Calculations on one H atom captured in an O vacancy in a-InGaZnO_x (In:Ga:Zn = 3:2:1) (mean over sites, Fermi level at the conduction band minimum, against ½O2 and ½H2) with r2SCAN (remark: a learned potential made the glass; not checked against measurements) yield a charged-state formation energy (q = +1) of 3.04 eV.
With optB88-vdW//r²SCAN+rVV10, we obtain for the reaction C4H7O* + H2 → butanal + H* at a full inhibitor layer of butanal (bound by butanal → C4H7O* + ½ H2; 5.9 per nm²) on Mo(110) (clean surface) (1.54 nm² cell) (remark: r2SCAN+rVV10 missed its lab check on layers' densities and losses; the reference surface relaxed to a lower form) a ΔEr for forming the adsorbed products from the non-interacting reactants of -0.76 eV, a reaction energy including product desorption, relative to the separated reactants of 1.01 eV and an energy cost of desorbing the volatile by-product of 1.77 eV.
Calculations on the gas-phase reaction Ti(N(CH3)2)2Cl2 → Ti(CH3NCH2)Cl2 + HN(CH3)2 with rev-vdW-DF2//PBE0-D3(BJ) (remark: not checked against measurements) yield an enthalpy of reaction at 298 K of 219.3 kJ mol⁻¹.
Calculations on tetragonal (P42/nmc) HfO2 doped with 6.25 at.% Si (cation basis) (clamped to the polar phase's (111) plane at -2% biaxial strain, in its own lowest orientation, one quasi-random Hf30Si2O64 cell) with r²SCAN+rVV10 (remark: the tetragonal cell is distorted, and is tetragonal only on average) yield a mean Bader net atomic charge on silicon of 3.31 e, a mean Bader net atomic charge on hafnium of 2.73 e and a mean Bader net atomic charge on oxygen of -1.38 e.
Calculations on Ca on Ga's site in β-Ga2O3 [C2/m] (octahedral Ga site, charge -1, no free-carrier scattering, 1e20 defects/cm³) with HSE06 (partly with r²SCAN force constants) + T-matrix and Boltzmann transport (remark: the same calculation in r2SCAN missed its lab check on dopants that give free carriers; the defect's scattering is probably a little low; the longest shear waves are probably too slow) yield an average phonon-defect scattering rate at 1 THz due to force-constant changes only of 0.22 ns⁻¹.
Calculations on Si3Ge (P-4m2) with Bi on 4.17% of the Si sites (1.5×10²¹ cm⁻³) (ordered alloy, periodic array of neutral dopants, site beside 2 Si and 2 Ge, at the undoped r2SCAN lattice, site symmetry mm2, no spin-orbit coupling) with TASK on r²SCAN geometries (remark: not checked against measurements; another form is close in energy, and other methods may prefer it) yield an EV(doped) − EV(undoped) with the host cores aligned of -0.051 eV, a valence-band-edge spectral weight after doping of 96 %, a bismuth character of the valence band edge of 6.2 %, a ΔEC on doping (host-core aligned) of -0.089 eV, an unfolded spectral weight of the conduction band minimum of 95 % and an atom-projected weight of Bi at the conduction band edge EC of 2.5 %.
With LDA, we obtain for a parallel bilayer of BN sliding from Ab Bc to Ab Ca stacking (under a vertical pressure of 0.5 GPa, sites lettered from the bottom, anions in capitals) (remark: not checked against measurements) a lattice constant set equal to that of the freestanding monolayer of 2.489 Å, a change in electrostatic potential difference across the slab (vacuum above minus vacuum below) of -341.1 mV, a 2D ferroelectric polarization (half the magnitude of the out-of-plane dipole change per area on switching) of 1.510 pC/m, a barrier height along the sliding path of 5.44 meV per unit cell, an areal sliding energy barrier of 1.014 meV/Å^2 and an ideal interlayer shear strength of 351 MPa.
With LAK ΔSCF on r²SCAN geometries, we obtain for an In atom (with a share of the trapped electrons; neighbours O at 2.19, 2.33, 2.37 and 2.40 Å; nearest metal Zn at 2.68 Å; 2.04 Å from the defect) at an O vacancy holding one H (charge -1; as H on metal; the missing O was bonded to 1 In, 1 Ga and 2 Zn; nearest metals Ga at 2.0 Å, In at 2.1 Å, Zn at 2.3 Å, Zn at 2.4 Å and In at 3.6 Å) in amorphous InGaZnO4 (remark: not checked against measurements; a learned potential made the glass; it may ionize in a larger cell; metals trap two of the electrons, and in HSE06 such forms are almost never as stable as charge +1; without the cell's charged background, about 0.2 eV higher per unit of positive charge) a ΔEB(In 3d) with respect to the pristine-film In average of -0.37 eV.
With rev-vdW-DF2//r²SCAN+rVV10, we obtain for the reaction 1/2 F2(g) → F(surface) on initially bare Ru(0001), after adsorbing 15.9 F per nm² (0.76 nm² cell) (remark: r2SCAN+rVV10 missed its lab check) a mean energy of reaction for building up this coverage from zero of -2.66 eV and a mean energy of reaction for raising the coverage from 11.9 per nm² to this value of -1.90 eV.
Calculations on an isolated system of one neutral iron atom and one neutral rhodium atom (lowest electronic state found, relative to the separate atoms) with scalar-relativistic Hartree-Fock (remark: not checked against measurements) yield an interaction potential at an internuclear distance of 2 Å of 2.014 eV.
Calculations on the gas-phase dissociative ionization e⁻ + RuMe4 → RuMe3 + CH3⁺ + 2 e⁻ with B2GP-PLYP-D3(BJ)//ωB97X-D3(BJ) (remark: not checked against measurements) yield a 0 K thermochemical threshold energy of 12.48 eV.
With detailed balance with unit sticking on optB88-vdW//rev-vdW-DF2, we obtain for RhF3 adsorbed on Si-terminated MnP-type RhSi(011) (axes b < a < c) (remark: the same calculation in rev-vdW-DF2 missed its lab check on binding energies) a log10(k_des/s⁻¹) at 200 °C of -36.7, a log10(k_des/s⁻¹) at 300 °C of -27.2 and a log10(k_des/s⁻¹) at 400 °C of -20.6.
With r²SCAN+rVV10, we obtain for perovskite-phase SrTiO3 ((110) film clamped to the lattice of LaNiO3, space group Imm2, pseudocubic axes a ≤ b) (remark: not checked against measurements; functionals disagree on whether it's polar; the cell is polar, so this may be a frozen ferroelectric's response; omits the quantum motion that keeps real SrTiO3 non-polar) an ionic polarization P_ion (nominal charges) of 3.0 μC/cm2.
With r²SCAN on r²SCAN+rVV10 geometries, we obtain for reacted GaEt3 (split into C2H5Ga (on Rh) and 2 × C2H5 (on Rh)) on bare Rh(111) slab (coverage 1.01 per nm²) (remark: other products may be lower) a work function after adsorption of 4.03 eV.
With transition-state theory with Eckart tunneling on r²SCAN-D4//ωB97X-D3(BJ), we obtain for the gas-phase ligand exchange Cu(iPr-amd) + BH3 → CuH + BH2N(C(CH3)(NCH(CH3)2))(CH(CH3)2) (iPr-amd: N,N'-diisopropylacetamidinate) (remark: not checked against measurements; in ωB97M-V at 300 °C it's limited by collisions, so only an upper bound; overstated, as the saddle lies below the reactants; the pair may be trapped as a complex) a log10 k_HPL at 100 °C (k in cm³/molecule/s) of -9.2, a log10 k_HPL at 200 °C (k in cm³/molecule/s) of -9.2, a log10 k_HPL at 300 °C (k in cm³/molecule/s) of -9.1 and a log10 k_HPL at 400 °C (k in cm³/molecule/s) of -9.1.
Calculations on a short-circuited TiN(111)/Al0.67Sc0.33N(0001)/TiN(111) capacitor with a wurtzite film and Ti-terminated electrodes (8 cation planes thick, ordered alloy with zigzag chains of the rarer cation, rock-salt TiN strained to fit the film, abrupt single-domain model, with 1 N added for each outermost cation at its top interface, polarized away from the top interface) with RPBE on r²SCAN+rVV10 geometries (remark: not checked against measurements; the electrode is strained by up to 5.6%; an electrode reconstructed; includes any change in the interface's reconstruction) yield a ΔE vs. the stoichiometric interface (ref. N2, 0 K, uncorrected) of -0.71 eV per N added.